First-principles data

When the (01-13) surface of Ba2LaAs2Cl (space group P-3m1) is calculated with r2SCAN, the surface energy per unit area is 0.4 J/m^2.
We ran r2SCAN, quasi-harmonic to first order on Heusler InMnCu2 and found that its average linear CTE at 300 K (r2SCAN) is 18.6 10⁻⁶/K, its Grüneisen γ (300 K, r²SCAN) is 2.23 and its isochoric temperature derivative of pressure at 300 K from r2SCAN is 6.07 MPa/K.
We ran r2SCAN on SnCa5GeTe3 (space group Amm2) and found that its B0 is 41 GPa.
We ran r2SCAN+rVV10, from the Fermi surface on V2Ta Laves phase (space group Fd-3m) and found that its mean intraband plasma frequency is 3.32 eV.